formula; symmetry; theory; remark; result
orthorhombic ordered Sn0.5Ge1.5Pb3; Imm2; DFT (PBEsol); -; calculated band gap 0.00 eV
triclinic Pb4H6Cl10Si4; P-1; DFT (LDA); doubtful; hole mass (harmonic mean over directions) 4.655 m_e